DFT results

Sc4Pd3Ga (R-3m) by r²SCAN => unscreened plasma energy of free electrons 4.49 eV, least unscreened plasma energy over polarisations 3.99 eV, lowest plasmon 12.66 eV, plasmonic quality −ε1/ε2 at 633 nm 0.39, sunlight absorbed by an opaque piece 41 %, daylight through a 10 nm film 51 %
LaYSi3 (Cmcm) by r²SCAN => unscreened plasma energy of free electrons 3.26 eV, least unscreened plasma energy over polarisations 2.55 eV, lowest plasmon 14.51 eV, plasmonic quality −ε1/ε2 at 633 nm 0.19, sunlight absorbed by an opaque piece 43 %, daylight through a 10 nm film 30 %
AuNb2Se4 (P3m1) by r2SCAN+rVV10 => unscreened plasma energy of free electrons 2.44 eV, least unscreened plasma energy over polarisations 1.69 eV, lowest plasmon 0.72 eV, width of clear window above plasmon 0.29 eV, sunlight absorbed by an opaque piece 64 %, daylight through a 10 nm film 37 %
hexagonal TmRhSn (P-62m, No. 189) by r²SCAN => unscreened plasma energy of free electrons 3.45 eV, least unscreened plasma energy over polarisations 3.01 eV, lowest plasmon 15.41 eV, sunlight absorbed by an opaque piece 50 %, daylight through a 10 nm film 26 %, width of hyperbolic range 0.00 eV
HgIn2Bi (Fm-3m) by r2SCAN+rVV10 => unscreened plasma energy of free electrons 6.92 eV, lowest plasmon 10.96 eV, sunlight absorbed by an opaque piece 29 %, daylight through a 10 nm film 7 %, mean interband ε2 from 800 to 2500 nm 34
monoclinic La4SiPTe2 (P2/m, No. 10) by r2SCAN+rVV10 => unscreened plasma energy of free electrons 3.03 eV, least unscreened plasma energy over polarisations 2.77 eV, lowest plasmon 0.85 eV, width of clear window above plasmon 0.00 eV, sunlight absorbed by an opaque piece 67 %, daylight through a 10 nm film 53 %
Ca6Al2Sb (Immm) by r²SCAN => unscreened plasma energy of free electrons 1.83 eV, least unscreened plasma energy over polarisations 1.45 eV, lowest plasmon 10.88 eV, plasmonic quality −ε1/ε2 at 633 nm 0.00, sunlight absorbed by an opaque piece 48 %, daylight through a 10 nm film 35 %
tetragonal La2Ir4ZnSi3 (P-4m2, No. 115) by r²SCAN => unscreened plasma energy of free electrons 3.67 eV, least unscreened plasma energy over polarisations 2.85 eV, lowest plasmon 16.18 eV, sunlight absorbed by an opaque piece 46 %, daylight through a 10 nm film 22 %, width of hyperbolic range 0.00 eV